| Crystal | System | Functional | Remark | E_seg, energy with the dopant at the segregated site minus that with it at the film center [eV per Nb] |
|---|---|---|---|---|
| a free-standing (001) film of 6 cation layers cut from monoclinic (P21/c) ZrO2 | 2×1 cell, bare, doped with 1 Nb for Zr and 1 N for O per 54 Å² cell, dopants in the outermost cation layer | r²SCAN+rVV10 | this method missed its lab check | -0.724 |
| free-standing (001) slab of monoclinic (P21/c) HfO2 with 6 cation layers | 2×1 cell, bare, doped with 1 Nb for Hf and 1 N for O per 53 Å² cell, dopants in the second cation layer | PBEsol on r²SCAN+rVV10 geometries | the same calculation in r2SCAN+rVV10 missed its lab check | -0.086 |